Q: What does GGA-PBE give for LuRh2B2 (space group Fddd)?
A: The magnetic moment is 0.00 μB per atom.

Q: What does HSE06 give for K2LiScF6 (space group P-3m1)?
A: The magnetic moment is 0.00 μB per atom.

Q: What does evGW0 give for LS2 (Li2Si2O5) (space group Ccc2)?
A: The calculated band gap is 9.36 eV.

Q: What does r²SCAN give for La2Be2TiO7 (space group C2/c)?
A: The volume is 11.3 Å³ per atom.